| formula | symmetry | case | functional | remark | result |
|---|---|---|---|---|---|
| barium bismuth iodide (Ba₄BiI₅) | Immm | (1 0 0) surface plane, film thickness 7.7 Å | PBEsol | - | surface energy γ 0.39 J m⁻² |
| (1 0 0)-oriented Sr₂GaSbP surface | P2₁/m | film thickness 13.9 Å | HSE06 | doubtful: it includes the strain energy of another functional's geometry | surface energy γ 0.31 J m⁻² |
| (1 0 0)-oriented Y₄SiGeS₂ surface | I4̄m2 | film thickness 14.1 Å | SG4 | - | density of states within about 0.2 eV of the Fermi energy 0.225 states/eV per atom |
| iridium platinum silicide (IrPtSi) | F4̄3m | Ge dopant on a Si site, 1 of 8 replaced | r²SCAN | - | density of states within about 0.4 eV of the Fermi energy 0.308 states/eV per atom |
| indium telluride (In₃Te₄) | R3̄m | Ga dopant on an In site (site 1 of 2), 1 of 12 replaced | HSE06+D3(BJ) | - | ΔE_sub 0.25 eV |
| thortveitite-type Ca₂As₂O₇ | - | S dopant on an O site (site 1 of 3), 1 of 21 replaced | HSE06 | - | lattice parameter a 7.288 angstrom; unit-cell parameter b 9.247 angstrom; lattice parameter c 4.961 angstrom; change in cell volume per atom 2.308 % |
| (101̄0)-oriented Zr₃C₂N surface | P3̄m1 | film thickness 8.5 Å | PBEsol | - | surface energy γ 3.90 J m⁻² |
| Sc5PtAu4 | P4/mmm | (110) surface, 7.1 Å film | r²SCAN | doubtful | density of states within about 0.2 eV of the Fermi energy 0.862 states/eV per atom |